## CNSTl (space group #57), (010) surface plane, thickness t = 16.7 Å
DFT-PBEsol results
E_vac − E_CBM: 3.84 eV

## ordered In0.625Ga0.375Te0.25Se0.75 (space group #8), 2D sheet, thickness 1 layer
DFT (LDA) results
E_vac − E_CBM: 4.41 eV